Calculated properties

crystal; space group; system; functional; remark; result
OH* → H* + O* on Rh(100); -; -; harmonic transition-state theory on rev-vdW-DF2; this method missed its lab check on barriers; "log10 of the forward rate coefficient in s⁻¹ at 200 °C 5.6; log10 of the forward rate coefficient in s⁻¹ at 300 °C 6.9; log10 of the forward rate coefficient in s⁻¹ at 400 °C 7.8; log10(k_rev/s⁻¹) at 300 °C, per site at unit coverages 5.7"
the reaction (CH3)2NNH2* → CH3N(CH2)NH2* + H* on Ru(0001) precovered with 2.5 acac per nm²; -; 1.59 nm² cell, acac: acetylacetonate; RPBE//rev-vdW-DF2; -; reaction barrier measured from the adsorbed reactant 0.74 eV
wurtzite GaN; P63mc; In on Ga's site next to Si on Ga's site, charge +1, atom: In with 4 N at 2.10 to 2.15 Å, part of the defect; r²SCAN; -; net Bader charge on In in the ground state 1.55 e
TS2 for H3O⁺-promoted hydrolytic cleavage of the Si–O bond of Si(OH)F2–OSiH3, a cluster model of SiO2, in water; -; "6 further explicit waters, etchant at 1 mol/L, associative path; at this point: H transfer"; ωB97M-V/SMD//B3LYP-D4; -; "Si(central)–O(leaving) Wiberg index 0.70; net atomic charge of the silicon centre from intrinsic atomic orbitals 1.96 e; net atomic charge of the leaving O from IAO population analysis -1.02 e"
Si(100)-(2×1), with one OH and one H on each dimer, and every OH on the same side of the row; -; "N atom (in C16H41HfN4; bonded to 2 C and Hf; one of 3 alike) of reacted Hf(NEt2)4 (turned into C16H41HfN4 (with H from the slab, on O)), coverage 0.42 per nm²"; r2SCAN ΔSCF on r2SCAN+rVV10 geometries; "its lab check passed, but had no case like this; the surface is metastable, as it has a lower form; other products may be lower"; N 1s core ionization energy (relative to the vacuum level of the surface with no adsorbate, calibrated using one experimental peak) 402.05 eV
amorphous ternary oxide containing indium and gallium in a mole ratio of 2 to 1; -; O atom (neighbours Ga at 1.91 Å (which has 6 O), Ga at 1.93 Å (5 O), In at 2.16 Å (5 O)), defect-free, melt-quenched sample 2, broadened by 1 eV, energy scale aligned to the experimental peak of ZnO; r2SCAN with half a core hole; "not checked against measurements; a learned potential made the glass"; "maximum cross-section σ_max of the 1st of 2 O K-edge absorption peaks 0.95 Mb; O K-edge XAS intensity at the top of peak 2 of 2 (as a cross section) 1.12 Mb"
3C-carborundum; -; point defect Ag_Si, 3C polytype, charge -1, spin 1, about C3v symmetry, nucleus: C with 3 Si at 1.82 to 1.84 Å and 1 Ag at 2.15 Å, with the most spin, mean of 3 alike; HSE06; -; "¹³C isotropic hyperfine parameter a_iso 22.9 MHz; dipolar part of the ¹³C hyperfine interaction, (A∥ − A_iso)/2 17.3 MHz; net spin within the atom's Voronoi cell 0.378 electrons; atomic s spin population ρ_s (PAW sphere) 0.013 electrons; integrated p spin density inside the atomic PAW sphere 0.203 electrons"
the reaction SiIN(CH3)2* → SiN(CH3)2* + I* on Mo/Si-terminated tetragonal MoSi2(110); -; -; optB88-vdW//rev-vdW-DF2; "the same calculation in rev-vdW-DF2 missed its lab check; an adsorbate has partly split; the saddle has no imaginary mode on a rigid slab"; reaction barrier measured from the adsorbed reactant 0.13 eV
C_Se + V_Se (same atomic plane) in a free-standing 2H-MoSe2 ML; -; -; rev-vdW-DF2; "a lower bound, as the guest's own compounds aren't counted; not checked against measurements"; "formation energy of the neutral defect under Mo-rich conditions, with C from graphite 3.94 eV; formation energy of the neutral defect under Se-rich conditions, with C from graphite 5.78 eV"
Li interstitial in a-TiSi2O6; -; charge state +1, averaged over the lowest-energy site in each cell; r²SCAN; a learned potential made the glass; "q_Bader(Li) 0.92 e; net spin moment 0.0 Bohr magnetons"
amorphous indium gallium zinc oxide with an atomic ratio of In:Ga:Zn = 3:2:1; -; "O atom (neighbours Ga at 1.85 Å (which has 4 O), Zn at 1.86 Å (4 O), In at 2.06 Å (5 O); 2.32 Å from the defect) at an O vacancy (charge +2; the missing O was bonded to 1 In, 2 Ga and 1 Zn; nearest metals In at 2.3 Å, Zn at 2.4 Å, Ga at 2.6 Å, Ga at 2.7 Å and Ga at 3.1 Å)"; r2SCAN with half a core hole; "such values missed their lab check; a learned potential made the glass"; "O K-edge onset energy relative to that of the same atom in the defect-free cell -0.07 eV; E_centroid(with defect) − E_centroid(without defect) for the same atom's O K-edge absorption -0.23 eV"
zincblende indium monophosphide; -; Mg_In–P_In, charge -1, C1 symmetry, local vibrational mode: the 6th highest of 14 found about its light atoms, mostly of atoms other than the defect's P and Mg, in a phonon gap; r²SCAN; further local modes may be missing; "fraction of the mode's kinetic energy on a nearby P atom (largest contribution among 3 such atoms) 0.21; E_kin(atom)/E_kin(mode) for one P at 2.26 Å from the defect P 0.12; E_kin(atom)/E_kin(mode) for one P at 2.28 Å from the defect P 0.10; E_kin(atom)/E_kin(mode) for one P at 2.23 Å from the defect P 0.08; normalized kinetic energy distribution (KED) weight of the P atom contributing 2nd most to the mode out of 3 nearby 0.08; fractional contribution of a nearby phosphorus atom to the kinetic energy of the mode (3rd highest of 3 such contributions) 0.07"
rhombohedral LaAlO3; R-3c; C migration by the interstitial mechanism, path: the lowest for long-range travel, charge -2; r²SCAN; "rough, as the host's stress is far from linear; a rival form or path lies close; not checked against measurements"; "lowest eigenvalue of the saddle-point elastic dipole tensor relative to the orientation-averaged ground state (positive for lattice expansion) -3.0 eV; intermediate principal component of the activation elastic dipole, saddle point minus orientation-averaged ground state (positive if it expands the crystal) 4.5 eV; largest principal value of the saddle-point elastic dipole tensor relative to the orientationally averaged ground-state dipole tensor (positive for lattice expansion) 15.3 eV"
wurtzite AlN; P63mc; Ca on Al's site next to interstitial H, net spin 1 μB at charge -1 and 0 μB at charge -2; DD-r2SCAN; "one charge is never the lowest (negative U); the pair isn't bound at some charges; such values missed their lab check"; "E_em for electron capture at q = -1 (vertical, if radiative) 1.86 eV; vertical absorption energy for exciting an electron from the defect at charge -2 to the conduction band 4.55 eV; vertical transition energy for radiative hole capture, initial charge state -2 2.10 eV; vertical photoionization energy for hole emission from charge state -1 4.79 eV"
Al2O3-covered, indium-terminated InP(001); -; "O atom (bonded to 2 Al at 1.78 to 1.81 Å and 1 In at 2.15 Å; 4.8 Å from the defect's centre; 1.2 Å into the amorphous Al2O3 from the interface) at an In dangling bond (backed by two P and one O) (charge +1; 0.9 Å into the InP from the interface) in a stack"; r2SCAN ΔSCF on HSE06 geometries; "atoms' shifts narrowly missed their lab check; one small model of the interface; includes a wider rearrangement of the stack"; change in the same atom's O 1s binding energy on introducing the defect 0.70 eV
interfacial N dangling bond backed by two Ga and one Al, with F added, in SiO2 on the polar faces of Al0.25Ga0.75N; -; interface 2 (SiO2 on N-polar Al0.25Ga0.75N(000-1)), 1.1 Å into the Al0.25Ga0.75N; HSE06; "one site in one model; the passivant doesn't stay bonded at the defect; the defect moves or rebonds away from this site"; "total spin magnetic moment (q = -1) 1 Bohr magnetons; shortest interatomic distance from the F atom to a bonded neighbour, Si, charge state -1 1.783 angstrom; IAO-based partial atomic charge on F at total charge -1 -0.53 e; maximum on-site spin moment from Hirshfeld partitioning, on N, charge state -1 0.75 Bohr magnetons"